Computed values

Ge$_2$TaO$_6$ in P$\bar{3}$1m | r2SCAN | density: 7.69 g/cm³ | energy above competing phases: 174 meV/atom | cohesive energy: 5.73 eV/atom | states at Fermi level: 0.26 per eV per atom
RuTi$_2$Si in Fm$\bar{3}$m | r2SCAN | net moment: 0.00 μB/atom
Nb2VMn3 in R-3m | r2SCAN | shear modulus: 99 GPa | Young's modulus: 242 GPa
Zr$_2$SiSe$_6$ in P2$_1$/c | r2SCAN+rVV10 | density: 4.86 g/cm³ | energy above competing phases: 5 meV/atom | cohesive energy: 4.87 eV/atom